Compound & Case & Method & Remark & Result \\
\hline
5-layer stack of WS2 in AbA CaC BcB CbC BaB stacking & sites labeled bottom to top, uppercase for anions and lowercase for cations & optB86b-vdW & not checked against measurements & unit-cell parameter frozen at the single-layer value 3.168 Å; layer-layer binding energy per vdW interface 25.17 meV/Å²; potential step ΔV (upper minus lower vacuum) 57.7 mV; perpendicular 2D polarization P$_{⊥}$ (positive from bottom to top) 0.511 pC/m \\
fluorine interstitial (F_i) in amorphous Ga-Zn oxide with Ga:Zn = 2:1 & fluoride site at q = -1, F–Ga bond lengths 2.05 and 2.05 Å, Fermi level at the CBM, referenced to ½F$_{2}$ & HSE06 (relaxed in HSE06) & a learned potential made the glass; not checked against measurements; one site in one model & E$_{form}$, charge state -1 -3.43 eV \\
α-Al$_{2}$O$_{3}$ & complex of a carbon substitutional on aluminum and a carbon substitutional on aluminum, charge -4, C1 symmetry, local vibrational mode: the 2nd highest of 5, shared by the defect's C and C & HSE06 at r2SCAN's lattice & its lab check passed, but had no case like this & ω$_{harm}$ 1418 1/cm \\
SiH$_{3}$O⁻ formation from gaseous AlH(OSiH$_{3}$) by electron-induced ion-pair dissociation, leaving AlH⁺ & - & CCSD(T)//ωB97X-D3(BJ) & not checked against measurements & thermodynamic threshold energy at 0 K 9.37 eV \\